orthorhombic Be2ZnTe3 (Cmc21, No. 36) by r²SCAN+rVV10 => energy of formation -0.48 eV per atom
tetragonal Ga2CdSiAs4 (I-42m, No. 121) by r²SCAN+rVV10 => energy of formation -0.30 eV per atom
orthorhombic InSbSe (Pnma, No. 62) by r²SCAN+rVV10 => energy of formation -0.46 eV per atom
Al6Ge4O15 (R3) by r2SCAN => energy of formation -2.62 eV per atom
rhombohedral IrMn3Hf2 (R-3m, No. 166) by r2SCAN => energy of formation -0.49 eV per atom
Sc2TaReC4 (P63/mmc) by r2SCAN => energy of formation -0.62 eV per atom
orthorhombic NbTlSe3 (Cmc21, No. 36) by r²SCAN+rVV10 => energy of formation -0.72 eV per atom
BaCuO2 (Cmcm) by r²SCAN+U => energy of formation -1.91 eV per atom
Cs4Te3Se2S (P1) by r²SCAN+rVV10 => energy of formation -1.00 eV per atom
orthorhombic Ba3Si4C2 (Ibam, No. 72) by r2SCAN => energy of formation -0.35 eV per atom
monoclinic Sr2SiO4 (strontium orthosilicate) (P21/c, No. 14) by r2SCAN => energy of formation -3.30 eV per atom [expt.: Sr2SiO4 (phase not stated): formation enthalpy -2304.5 kJ/mol (298 K)]
ScPd5As (P4/mmm) by r2SCAN => energy of formation -0.73 eV per atom